Simulation summary

AgYSrSeTe₂ in Cmcm, #63 was studied in SevenNet-0 (machine-learned potential), where its formation energy equals -1.34 eV per atom.